Calculated properties

We ran r2SCAN on an additional ruthenium atom in the amorphous Y2Si2O7 matrix (charge state +1, ground-state site in each structural model, averaged over models) (remark: this method missed its lab check; a learned potential made the glass) and found that its distance from Ru to its nearest atom is 2.04 Å. When one Ru interstitial in organosilicate glass (SiCOH) with one CH3 per Si (charge state +2, ground-state site in each structural model, averaged over models) is calculated with r2SCAN (remark: this method missed its lab check; the glass is a bond-switching model), the distance from Ru to its nearest atom is 1.97 Å. When a single Ru interstitial in amorphous sp² BN (charge state 0, ground-state site in each structural model, averaged over models) is calculated with r2SCAN (remark: this method missed its lab check; the glass is a bond-switching model), the distance from Ru to its nearest atom is 2.08 Å. When an additional ruthenium atom in the amorphous Al2SiO5 matrix (charge state +2, ground-state site in each structural model, averaged over models) is calculated with r2SCAN (remark: this method missed its lab check; a learned potential made the glass), the distance from Ru to its nearest atom is 2.02 Å. When Ru interstitial in hydrogenated amorphous silicon (a-Si:H, 10 at.% H) (charge state -1, ground-state site in each structural model, averaged over models) is calculated with r2SCAN (remark: this method missed its lab check; a learned potential made the glass; an electronic state is unsure), the distance from Ru to its nearest atom is 2.04 Å. When an interstitial Ru atom in Si-rich hydrogenated amorphous silicon nitride (a-SiN:H) containing 13 at.% H (charge state 0, ground-state site in each structural model, averaged over models) is calculated with r2SCAN (remark: this method missed its lab check; the glass is a bond-switching model), the distance from Ru to its nearest atom is 1.64 Å. When an extra Ru atom in amorphous Si4O5N2 (charge +3, mean over cells' lowest sites) is calculated with r2SCAN (remark: this method missed its lab check; a learned potential made the glass), the distance from Ru to its nearest atom is 1.91 Å. When an additional ruthenium atom in the amorphous MgSiO3 matrix (charge state +1, ground-state site in each structural model, averaged over models) is calculated with r2SCAN (remark: this method missed its lab check; a learned potential made the glass), the distance from Ru to its nearest atom is 2.10 Å. When an additional ruthenium atom in the amorphous Hf2Si2O5N2 matrix (charge state +3, ground-state site in each structural model, averaged over models) is calculated with r2SCAN (remark: this method missed its lab check; a learned potential made the glass), the distance from Ru to its nearest atom is 1.96 Å.